Computed values

At the r2SCAN+rVV10 level, the etch step (*Si)3Si(OH) + HF(g) → (*Si)2SiF(OH) + *SiH (HF breaking the Si-Si back bond) on slab of Si(111) whose top-layer atoms are each capped with one H (1.15 nm² slab model) (remark: this method missed its lab check on barriers) shows an activation barrier (from the adsorbed state) of 1.84 eV, a transition-state energy (relative to the separated reactants) of 1.40 eV and a reverse barrier of 1.96 eV. At the optB88-vdW//r2SCAN+rVV10 level, the reaction C4H10O3P* + H2O → BuPO3H2 + OH* at a full inhibitor layer of butylphosphonic acid (bound by BuPO3H2 + OH* → PC4H10O3* + H2O; 3.4 per nm²) on amorphous SiO2 with 4.1 OH per nm² (1.45 nm² cell) (remark: r2SCAN+rVV10 missed its lab check on layers' densities and losses; one patch of a glass that a learned potential made; the saddle covers only part of the step; the slab has a lower form; the top comes before the co-reactant splits) shows an activation barrier (from the adsorbed state) of 1.35 eV and a transition-state energy (relative to the separated reactants) of 0.44 eV.